Computed values

ordered Cu2HgGeTe1.5S2.5 (Pm) | DFT (PBEsol) | E_mix (ref. Cu2HgGeS4 and Cu2HgGeTe4, both Pmn21): 38.80 meV per atom